Computed values

When SbP [R3m] is calculated with r2SCAN+D3(BJ), the lattice constant a is 3.921 Å and the lattice constant c is 10.38 Å. When the In_{Hg} defect in a sheet of HgPF6Br (25% In) is calculated with PBEsol, the height between the outermost atoms is 4.642 Å, the mean distance from the doped site to its 6 nearest neighbours is 2.312 Å and the change in area per atom is 1.866 %. When Nb substituting for Cd in chalcopyrite CdSiAs2 [I-42d] (1 in 10) is calculated with MACE-MPA-0 (machine-learned potential), the substitution energy is 0.78 eV. We ran r²SCAN on the (010) surface of Hf2NbVN4 [Cm] (6.2 Å film) and found that its mean distance to the nearest neighbour is 2.024 Å, its distance between the film's outermost nuclei is 4.834 Å and its shortest distance between two atoms is 1.851 Å. We ran PBEsol on the neutral v_{Mn} defect in YMnRuC2 [I-4m2] (25-atom cell) and found that its density of states within about 0.4 eV of the Fermi level is 0.493 states/eV per atom, its net spin moment of the cell is 0.000 μB and its largest spin moment on one atom is 0.000 μB. We ran PBEsol on Cs3Rb3Bi2 [P3m1] and found that its elastic constant C33 is 20.67 GPa, its elastic constant C44 is 3.64 GPa, its Poisson's ratio (Hill average) is 0.287, its longitudinal speed of sound in a polycrystal is 1.932 km/s, its transverse speed of sound in a polycrystal is 1.056 km/s and its elastic Debye temperature is 93.54 K. When YRuZn2(100) surface [I4/mmm] (8.0 Å film) is calculated with r²SCAN, the mean distance to the nearest neighbour is 2.666 Å, the distance between the film's outermost nuclei is 6.856 Å and the shortest distance between two atoms is 2.544 Å. When Pt substituting for Mg in bridgmanite (MgSiO3) [Pnma] (1 in 8) is calculated with r²SCAN, the net spin moment of the cell is 2 μB and the largest spin moment on one atom is 1.248 μB. When a 2D sheet of GaSF [Pnnm] (4 layers) is calculated with r²SCAN, the ionization energy is 8.78 eV. When the Nb_{V} defect in Ta2V3Mo [R-3m] (1 in 12) is calculated with LDA (remark: doubtful: it includes the strain energy of another functional's geometry), the substitution energy is 0.63 eV. We ran PBEsol on the neutral Ge_{Al} defect in Hf4AlGe7 [C2] (48-atom cell) and found that its density of states within about 0.4 eV of the Fermi level is 0.228 states/eV per atom. When the neutral Bi_{i} defect in AgCuBiO4 [Imma] (28-atom cell, from the pure elements) is calculated with GAM (remark: doubtful: it includes the strain energy of another functional's geometry), the formation energy is 0.50 eV. We ran r²SCAN on the Pb_{Ag} defect in Sc2IrAg [P4/mmm] (1 in 8) and found that its substitution energy is 0.24 eV. We ran vdW-DF3-opt2 on the neutral v_{Ca} defect (site 2 of 2) in Ca4LaSe5 [I4/mmm] (30-atom cell, from the pure elements) (remark: doubtful: it includes the strain energy of another functional's geometry) and found that its formation energy is 2.67 eV. When the Mn_{Ni} defect (site 1 of 4) in Ti4Ni4Ge3Si5 [Pm] (1 in 8) is calculated with vdW-DF2, the density of states within about 0.4 eV of the Fermi level is 0.682 states/eV per atom. We ran PBEsol on the Ag_{Rh} defect in La2Rh3Ni [R-3m] (1 in 12) and found that its density of states within about 0.4 eV of the Fermi level is 0.645 states/eV per atom.